DFT results

When GaInSTe (space group Ima2) (at 4.5 GPa) is calculated with r²SCAN (remark: doubtful), the shortest bond length from Ga to its first coordination sphere is 3.125 Å.
When Ga3BP2Sb2 (space group Cm) is calculated with r²SCAN, the shortest bond length from Ga to its first coordination sphere is 2.341 Å and the first-shell Ga bond distance (max.) is 2.658 Å.
We ran r²SCAN on GaAlNa4F10 (space group C2/m) (remark: doubtful: two programs disagree under PBEsol) and found that its shortest bond length from Ga to its first coordination sphere is 1.889 Å and its first-shell Ga bond distance (max.) is 1.904 Å.
We ran r²SCAN on Ga3Co2Mg2 (space group C2/m) and found that its shortest bond length from Ga to its first coordination sphere is 2.324 Å and its first-shell Ga bond distance (max.) is 3.155 Å.
We ran r²SCAN on AlGa4Sb5 (space group Cm) and found that its shortest bond length from Ga to its first coordination sphere is 2.653 Å and its first-shell Ga bond distance (max.) is 2.662 Å.
We ran GGA-PBEsol on Ga3AsTe3 (space group R3m) (at 6 GPa) (remark: doubtful) and found that its shortest bond length from Ga to its first coordination sphere is 2.600 Å.
We ran HSE on Ga2STe2 (space group Imm2) (remark: doubtful: two programs disagree under PBEsol) and found that its shortest bond length from Ga to its first coordination sphere is 2.227 Å and its first-shell Ga bond distance (max.) is 2.227 Å.